{"formula": "the reaction Co(iPr-amd)2(g) + 4 SiH2I2(g) → CoSi2(s) + 2 SiI4(g) + 4 CH3CCH(g) + 2 CH3CN(g) + 10 H2(g) + N2(g)", "case": "iPr-amd: N,N'-diisopropylacetamidinate", "xc": "rev-vdW-DF2", "remark": "this method missed its lab check, putting depositions too far uphill", "reaction energy without zero-point or thermal corrections [eV]": 10.79, "ΔG at 200 °C with each gas at 1 bar [eV]": -0.53, "ΔG at 300 °C with each gas at 1 bar [eV]": -2.46, "ΔG at 400 °C with each gas at 1 bar [eV]": -4.41}
{"formula": "reaction Pt(acac)2(g) + 6 N2H4(g) → Pt(s) + 6 HCN(g) + 4 CO(g) + 7 H2(g) + 6 NH3(g)", "case": "acac: acetylacetonate", "xc": "rev-vdW-DF2", "remark": "this method missed its lab check, putting depositions too far uphill", "reaction energy without zero-point or thermal corrections [eV]": 6.64, "ΔG at 200 °C with each gas at 1 bar [eV]": -6.91, "ΔG at 300 °C with each gas at 1 bar [eV]": -9.22, "ΔG at 400 °C with each gas at 1 bar [eV]": -11.54}
{"formula": "the reaction MoO2(acac)2(g) + 3 Si2H6(g) → Mo(s) + 2 CH2CCHCCH(g) + 6 SiO(g) + 12 H2(g)", "case": "acac: acetylacetonate", "xc": "rev-vdW-DF2", "remark": "this method missed its lab check, putting depositions too far uphill", "reaction energy without zero-point or thermal corrections [eV]": 15.97, "ΔG at 200 °C with each gas at 1 bar [eV]": 4.07, "ΔG at 300 °C with each gas at 1 bar [eV]": 1.92, "ΔG at 400 °C with each gas at 1 bar [eV]": -0.24}
{"formula": "reaction MoBr4(g) + 4 SiH2I2(g) → MoSi2(s) + 2 SiBr2(g) + 8 HI(g), per MoBr4 consumed", "xc": "rev-vdW-DF2", "remark": "this method missed its lab check, putting depositions too far uphill", "reaction energy without zero-point or thermal corrections [eV]": 3.91, "ΔG at 200 °C with each gas at 1 bar [eV]": 0.58, "ΔG at 300 °C with each gas at 1 bar [eV]": -0.02, "ΔG at 400 °C with each gas at 1 bar [eV]": -0.63}
{"formula": "the reaction Cu(P(CH3)3)(acac)(g) + 11/2 O3(g) → Cu(s) + CH3C(O)CHO(g) + P(CH3)3(g) + 2 CO2(g) + 11/2 O2(g) + 3/2 H2O(g)", "case": "acac: acetylacetonate", "xc": "RPBE//rev-vdW-DF2", "remark": "this method missed its lab check, putting depositions too far uphill", "reaction energy without zero-point or thermal corrections [eV]": -18.13, "ΔG at 200 °C with each gas at 1 bar [eV]": -21.31, "ΔG at 300 °C with each gas at 1 bar [eV]": -21.97, "ΔG at 400 °C with each gas at 1 bar [eV]": -22.61}
{"formula": "reaction CoH(PF3)4(g) + 1/2 H2O2(g) → Co(s) + 4 PF3(g) + H2O(g)", "xc": "RPBE//rev-vdW-DF2", "remark": "this method missed its lab check, putting depositions too far uphill", "reaction energy without zero-point or thermal corrections [eV]": -0.31, "ΔG at 200 °C with each gas at 1 bar [eV]": -3.20, "ΔG at 300 °C with each gas at 1 bar [eV]": -3.76, "ΔG at 400 °C with each gas at 1 bar [eV]": -4.31}
{"formula": "the reaction Ru(CH2CHCHCH2)(PhEt)(g) + 4 HCHO(g) → Ru(s) + 6 C2H2(g) + 4 CO(g) + 6 H2(g)", "case": "PhEt: ethylbenzene", "xc": "RPBE//rev-vdW-DF2", "remark": "this method missed its lab check, putting depositions too far uphill", "reaction energy without zero-point or thermal corrections [eV]": 13.99, "ΔG at 200 °C with each gas at 1 bar [eV]": 4.67, "ΔG at 300 °C with each gas at 1 bar [eV]": 3.07, "ΔG at 400 °C with each gas at 1 bar [eV]": 1.45}
{"formula": "reaction Ni(iPr-amd)2(g) + 2 SiH4(g) → NiSi2(s) + 2 CH3CH(CH3)NCHCH3(g) + 2 CH3CN(g) + C2H2(g) + 6 H2(g)", "case": "iPr-amd: N,N'-diisopropylacetamidinate", "xc": "optB88-vdW//rev-vdW-DF2", "remark": "this method missed its lab check, putting depositions too far uphill", "reaction energy without zero-point or thermal corrections [eV]": 4.19, "ΔG at 200 °C with each gas at 1 bar [eV]": -2.32, "ΔG at 300 °C with each gas at 1 bar [eV]": -3.47, "ΔG at 400 °C with each gas at 1 bar [eV]": -4.63}